{"compound": "InSn₂TaO₈", "space_group": "C2/m, monoclinic", "method": "r²SCAN", "ε_s": 17.6}